First-principles data

tetragonal Ag$_{2}$CuSiS$_{4}$ (space group I$\bar{4}$), aluminum at the silicon position (AlSi), 1/4 substitution
functional: BEEF-vdW
mean density of states in a window of roughly ±0.4 eV centred on E$_{F}$: 0.635 states/eV per atom

tetragonal PtNi$_{4}$ (space group I4/m)
functional: HISS
mean density of states in a window of roughly ±0.2 eV centred on E$_{F}$: 0.278 states/eV per atom
spin polarisation near the Fermi level: -24.97 %
largest local spin magnetic moment μ$_{spin}$: 0.948 μB

CaFeOSe (space group Pnma), neutral Ca vacancy, 32-atom cell, from the pure elements
functional: HSE06 hybrid DFT
remark: doubtful: it includes the strain energy of another functional's geometry
formation energy: 5.25 eV

monoclinic SrCa$_{2}$Pt$_{9}$ (space group C2/m)
functional: GGA-PBEsol
mean density of states in a window of roughly ±0.4 eV centred on E$_{F}$: 0.574 states/eV per atom

FeCu2Al4 (space group R-3m), (0001) surface, 6.6 Å film
functional: GGA-PBEsol
work function Φ: 4.42 eV

rhombohedral SnZrCl$_{6}$ (space group R$\bar{3}$)
functional: HSE06 hybrid DFT
calculated max. energy gap near E$_{F}$: 3.246 eV
calculated energy gap between occupied and unoccupied states: 3.246 eV

monoclinic ZrTi$_{2}$Sn$_{2}$Se$_{10}$ (space group C2/m), sheet, thickness 1 layer
functional: r2SCAN+D3(BJ)
enthalpy of formation: -0.90 eV/atom

tetragonal MgZn$_{2}$WN$_{4}$ (space group I$\bar{4}$2m)
functional: HSE06 hybrid DFT
calculated E$_{gap}$: 3.63 eV

monoclinic Cs$_{2}$PuO$_{2}$Cl$_{4}$ (space group C2/m)
functional: HLE17
largest local spin magnetic moment μ$_{spin}$: 2.686 μB

tetragonal CuO (space group P4$_{2}$/mmc), tellurium at the copper position (TeCu), 1/16 substitution
functional: SG4
remark: doubtful: it includes the strain energy of another functional's geometry
substitution energy: 0.40 eV

rhombohedral AgNCO (space group R$\bar{3}$), cobalt at the silver position (CoAg), 16.7% Co doping
functional: DD-RSH-CAM
calculated max. energy gap near E$_{F}$: 3.320 eV
calculated energy gap between occupied and unoccupied states: 3.320 eV
total spin magnetic moment of the cell: 2 μB
largest local spin magnetic moment μ$_{spin}$: 2.230 μB

orthorhombic Y$_{2}$Se$_{2}$Te (space group Immm), (010) facet, d$_{slab}$ = 8.4 Å
functional: HSE06 hybrid DFT
EA: 3.41 eV